First-principles data

LDA gives orthorhombic CsTlAg2Br4 (#23) a volume per atom of 29.7 A^3/atom.

B1WC gives molybdenum trioxide-II (#11) (+3% shear deformation between [100] and [010]) an absorption edge at α = 10 μm⁻¹ of 4.275 eV, a R(589 nm) of 17.45 %, an index of refraction at 589 nm of 2.435, an extinction coefficient at 589 nm of 0.000, an index of refraction at 193 nm of 1.867 and an extinction coefficient at 193 nm of 1.717. Measurements on unstrained MoO3 (Pnma) find a refractive index of 2.3.

DD-RSH-CAM gives double perovskite LiLa2TaO6 (+2.4% shear deformation between [100] and [010]) a theoretical bandgap of 6.90 eV.

WC gives orthorhombic Nb3Ga4 (#71) a density of states within about 0.2 eV of the Fermi energy of 0.460 states/eV per atom.

PET-MAD-S 1.6 (machine-learned potential) predicts that orthorhombic ordered In0.6Ga0.2Al0.2Sb (#44) has a ΘD (elastic) of 216.3 K.

PBEsol gives tetragonal Cr2Ru3Ga (#123) a lowest ω_opt(Γ) (< 0 if imaginary) of 125.7 cm-1.

r2SCAN gives trigonal GePb8C3 (#156) a volume per atom of 26.4 A^3/atom.

PBEsol predicts that SnGe4S5 (C2/m) (on the lattice of SnGe4Se5) has a mean nearest-neighbour distance of 2.656 angstrom and an average distance from the S site to its 6 nearest neighbors of 2.822 angstrom.

PBEsol predicts that orthorhombic RuCu3Al8 (#21) has a heat of formation of -0.23 eV atom⁻¹.

PBEsol gives tetragonal FeCo2PtN (#123) (-1% (001) biaxial strain) an out-of-plane strain ε⊥ for the (001) orientation of 0.750 %.

PET-OMat-S (machine-learned potential) predicts that tetragonal Mn5Ni (#123) has a heat of formation of -0.01 eV atom⁻¹.

HSE06+D3 gives triclinic C20H17N3O3 (#1) (at 2 GPa) a theoretical bandgap of 4.13 eV.

PBEsol predicts that NbAl3 (Pm-3m) has a volume per atom of 15.6 A^3/atom.

PBEsol predicts that La2CrCu3P4 (P-4m2) (on the lattice of La2CrIr3P4) has a spin polarization near the Fermi level of -8.45 % and a largest single-site spin moment (m_max) of 2.898 μ_B.

PBEsol predicts that orthorhombic LuFeSi (#62) has a density of states within about 0.4 eV of the Fermi energy of 0.985 states/eV per atom, a G_Hill of 66.82 GPa, a modulus of elasticity (Hill average) of 173.0 GPa, a Poisson's ratio from the Hill-averaged bulk and shear moduli of 0.295, a polycrystalline longitudinal sound velocity of 4.944 km/s and a transverse sound velocity vt of the polycrystalline aggregate of 2.667 km/s.

LDA predicts that orthorhombic ordered Mg0.75Cd0.25F2 (#65) (+3% (100) biaxial strain) has a volume per atom of 12.3 A^3/atom.

HSE06 gives cubic NaCaTlGe (#216) (in the unit cell of NaCaTlSn) a theoretical bandgap of 0.00 eV.

BEEF-vdW gives trigonal ordered GaTe0.5Se0.5 (#164) (remark: without LO-TO splitting) a top zone-centre optical mode of 274 cm-1.

r2SCAN predicts that KAcFeH6 (P3m1) has an average electron effective mass of 1.04 m_0.

rMGGAC predicts that hexagonal NbMnGa (#194) (remark: doubtful) has a spin polarization near the Fermi level of 11.90 %.

r2SCAN gives tetragonal Cd2GeTe4 (#121) an average electron effective mass of 0.75 m_0.

HSE06 gives rhombohedral Ca2ZnSeO6 (#148) a volume per atom of 11.0 A^3/atom.

MS0 gives tetragonal Ti2Cu2Co2ZnAl (#115) (remark: doubtful: it includes the strain energy of another functional's geometry) a heat of formation of -0.34 eV atom⁻¹.

SevenNet-l3i5 (machine-learned potential) predicts that monoclinic InLaAu2Zn2 (#12) has a lowest ω_opt(Γ) (< 0 if imaginary) of 27.49 cm-1.